{"compound": "amorphous GaZnO_x (Ga/Zn = 5/1)", "system": "O atom (bonded to 2 Ga and 1 Zn at 1.84 to 2.06 Å), melt-quench model no. 3, without defects", "method": "r2SCAN meta-GGA", "remark": "such values missed their lab check; a learned potential made the glass", "quadrupole coupling C_Q of ¹⁷O [MHz]": 5.09, "field-gradient asymmetry η": 0.83}
{"compound": "amorphous InGaO_x (In/Ga = 2/1)", "system": "O atom (of a hydroxyl; neighbours In at 2.15 Å (which has 5 O), In at 2.18 Å (7 O), In at 2.32 Å (5 O); H at 1.006 Å; 1.01 Å from the defect) at interstitial H (charge -1; as a hydroxyl; nearest metals Ga at 2.4 Å, In at 2.5 Å, In at 2.7 Å, In at 2.7 Å and In at 2.8 Å)", "method": "r2SCAN meta-GGA", "remark": "such values missed their lab check; a learned potential made the glass; metals trap two of the electrons, and in HSE06 such forms are almost never as stable as charge +1", "quadrupole coupling C_Q of ¹⁷O [MHz]": -3.37, "field-gradient asymmetry η": 0.68}